Q: What does r²SCAN give for La5Ge3 [P63/mcm]?
A: The heat of formation is -0.81 eV atom⁻¹.